Computed values

GeW₂O₇ (C2, No. 5) by r2SCAN+U+rVV10 (remark: the magnetic order is undecided) → largest atomic moment 0.37 μB, magnetisation 0.00 T, lead of parallel spins over the best other order -6 meV per magnetic atom
Sr8YV3O16 (P4/m) by r2SCAN+U → largest atomic moment 0.77 μB, magnetisation 0.00 T, lead of parallel spins over the best other order -62 meV per magnetic atom
BaTi2Sb2 (I4/mmm) by DFT (r2SCAN) → largest atomic moment 1.26 μB, magnetisation 0.00 T, size of the spin polarisation at Fermi level 0.00 %, lead of parallel spins over the best other order -37 meV per magnetic atom
La5Th8PuAm (P3m1) by DFT (r2SCAN) (remark: the magnetic order is undecided) → largest atomic moment 7.08 μB, lead of parallel spins over the best other order -51 meV per magnetic atom
Pt₃NiMn₄ (I4/mmm, No. 139) by DFT (r2SCAN) → largest atomic moment 3.95 μB, magnetisation 0.00 T, size of the spin polarisation at Fermi level 0.00 %, lead of parallel spins over the best other order -142 meV per magnetic atom
SrCrCoPdP3 (P4mm) by DFT (r2SCAN) → largest atomic moment 2.78 μB, magnetisation 0.00 T, size of the spin polarisation at Fermi level 0.00 %, lead of parallel spins over the best other order -149 meV per magnetic atom
ZrFe₂Ag₂O₅ (P6₃/mmc, No. 194) by r2SCAN+U (remark: the magnetic order is undecided) → largest atomic moment 3.72 μB, magnetisation 0.00 T, size of the spin polarisation at Fermi level 0.00 %, lead of parallel spins over the best other order -39 meV per magnetic atom
Ni2TeS2 (Pbcn) by r2SCAN+rVV10 (remark: the magnetic order is undecided) → largest atomic moment 0.43 μB, magnetisation 0.00 T, size of the spin polarisation at Fermi level 0.00 %, lead of parallel spins over the best other order -4 meV per magnetic atom
CrMg₅As₄ (P2₁/m, No. 11) by r2SCAN+rVV10 (remark: the magnetic order is undecided) → largest atomic moment 3.49 μB, magnetisation 0.23 T, size of the spin polarisation at Fermi level 100 %, lead of parallel spins over the best other order 0.0 meV per magnetic atom
CoLaN (P4₂/mmc, No. 131) by DFT (r2SCAN) → largest atomic moment 1.41 μB, magnetisation 0.00 T, size of the spin polarisation at Fermi level 0.00 %, lead of parallel spins over the best other order -8 meV per magnetic atom
OsBa₂C₂ (P6₃/m, No. 176) by DFT (r2SCAN) (remark: the magnetic order is undecided) → largest atomic moment 0.17 μB, magnetisation 0.06 T, size of the spin polarisation at Fermi level 11 %
CaRuO5 (P21/c) by DFT (r2SCAN) → largest atomic moment 0.64 μB, magnetisation 0.00 T, lead of parallel spins over the best other order -38 meV per magnetic atom
TiVCrC (P4/nmm) by DFT (r2SCAN) → largest atomic moment 1.65 μB, magnetisation 0.00 T, size of the spin polarisation at Fermi level 0.00 %
FeLaSi (P6̄m2, No. 187) by DFT (r2SCAN) → largest atomic moment 2.78 μB, magnetisation 0.00 T, size of the spin polarisation at Fermi level 0.00 %, lead of parallel spins over the best other order -44 meV per magnetic atom
VCaC (C2/m, No. 12) by DFT (r2SCAN) → largest atomic moment 1.21 μB, magnetisation 0.00 T, size of the spin polarisation at Fermi level 0.00 %
RuCa₂O₅ (P2₁/c, No. 14) by DFT (r2SCAN) → largest atomic moment 0.94 μB, magnetisation 0.00 T, lead of parallel spins over the best other order -7 meV per magnetic atom